| crystal | symmetry | case | method | calculated band gap [eV] | expt. |
|---|---|---|---|---|---|
| Cr₂ZrS₄(001) surface | #12 | t_film = 10.8 Å | BEEF-vdW | 0.00 | - |
| Pb5S4Se | I4/m | - | r2SCAN meta-GGA | 0.69 | - |
| MgScS₂(10-10) surface | #166 | t_film = 10.4 Å | HSEsol | 0.00 | - |
| Ba4PtP | C2/c | (001) surface, 6.3 Å film | HSE06 hybrid DFT | 0.00 | - |
| ScVO₃(11-20) surface | #148 | t_film = 10.3 Å | DFT (PBEsol) | 0.00 | - |
| ScHfN2 | R-3m | (11-20) surface, 9.5 Å film | HSE12s | 0.00 | - |
| AgNCO | #11 | - | M11 | 8.64 | - |
| GaAl₂As₃(110) surface | #36 | t_film = 12.0 Å | HSEsol | 2.07 | - |
| MgPt₄Ni₂Pd₂ | #44 | - | DFT (PBEsol) | 0.00 | - |
| ScZrN₂(110) surface | #123 | t_film = 11.3 Å | r2SCAN+SOC | 0.00 | - |
| aluminum antimonide (AlSb) | #136 | (110) face, t_film = 13.3 Å | HSE06 hybrid DFT | 1.23 | bulk AlSb (F-43m): band gap 1.58 eV (indirect) |
| epsilon1-copper germanide(001) surface | - | t_film = 4.5 Å | DFT (PBEsol) | 0.00 | - |
| BaNi2Ge | P63/mmc | (10-10) surface, 7.1 Å film | r2SCAN meta-GGA | 0.00 | - |
| FeCoSi | - | slab model of the (010) surface, ~7 Å thick | HSE06 hybrid DFT | 0.00 | - |
| ordered Ta₀.₅Nb₀.₅W₃(010) surface | #44 | t_film = 4.5 Å | HSE06 hybrid DFT | 0.00 | - |
| GeSi4 | I41/amd | (001) surface, 6.8 Å film, hydrogen-capped | DFT (PBEsol) | 1.49 | Si0.8Ge0.2 (alloy, amorphous): optical gap 1.62 eV (film, hydrogenated (a-Si1-xGex:H), glow discharge) |